According to DFT-HSE06, AgNi4PdSn8 (space group C2/m, no. 12) (-3% biaxial strain in the (001) plane) has a V/N of 18.7 Å³ per atom.